formula & system & theory & remark & energy cost of moving the N atom from the film into the electrode [eV] \\
\hline
parallel-plate capacitor of wurtzite-type Al₀.₆₇Sc₀.₃₃N(0001) with both Pt(111) plates grounded & 8 cation planes thick, ordered alloy with zigzag chains of the rarer cation, fcc Pt strained to fit the film, abrupt single-domain model, polarized from bottom to top, with one N moved from the film's outermost layer into the electrode at the top interface, one per 55 Å², neutral cell & PBEsol with a finer k-mesh on r2SCAN+rVV10 geometries & not checked against measurements & 2.84 \\